Computed values

Calculations on indium vanadate-V with HSE06 hybrid DFT yield a calculated band gap of 3.0 eV.
With HSE06 hybrid DFT, we obtain for InPd₂Sb (P2₁/c) a calculated band gap with spin-orbit coupling of 0.00 eV.
Calculations on ZnMgSeS (P3m1) with HSE06 hybrid DFT yield a calculated least direct gap of 3.09 eV, a calculated band gap with spin-orbit coupling of 2.96 eV and a calculated least direct gap with spin-orbit coupling of 2.96 eV.
Calculations on UFr₂Se₄ (I4/mmm) with r²SCAN+rVV10 yield an energy above hull of 22 meV/atom, a density of 6.23 g/cm³ and a formation energy with spin-orbit coupling of -1.353 eV/atom.
With r2SCAN meta-GGA, we obtain for La5ScAg4 (P4/mmm) a unscreened plasma energy of free electrons of 3.38 eV, a least unscreened plasma energy over polarisations of 2.24 eV, a lowest plasmon of 10.82 eV, a plasmonic quality −ε1/ε2 at 633 nm of 0.25, a sunlight absorbed by an opaque piece of 39 % and a daylight through a 10 nm film of 31 %.
With HSE06 hybrid DFT, we obtain for Na2Ni5O10 (P-1) a calculated band gap of 2.0 eV.
With r²SCAN+U, we obtain for IrNiSr₂O₆ (P1) an energy of formation of -2.0 eV per atom.
Calculations on Sr5In5Sn (P-6m2) with r2SCAN meta-GGA yield a resistivity times mean free path along worst axis of 50.4 ×10⁻¹⁶ Ω m².
With r²SCAN+rVV10, we obtain for SnSb (I4mm) a mean Bader charge (Sn) of 0.35 e and a mean Bader charge (Sb) of -0.35 e.
Calculations on In₃IrRhTi₃ (P-6) with r2SCAN meta-GGA yield a states at Fermi level with spin-orbit coupling of 0.33 per eV per atom.
Calculations on Cs₂AsF₆Cl (R-3m) with r2SCAN meta-GGA yield an energy of formation of -2.6 eV per atom.
With r2SCAN meta-GGA, we obtain for InVTi₆ (R-3m) a plasma frequency of 2.07 eV, a rms Fermi velocity of 2.02 ×10⁵ m/s, a resistivity times mean free path of 24.9 ×10⁻¹⁶ Ω m², a lowest plasma frequency of 2.07 eV, a highest plasma frequency of 2.08 eV and a resistivity times mean free path along best axis of 23.8 ×10⁻¹⁶ Ω m².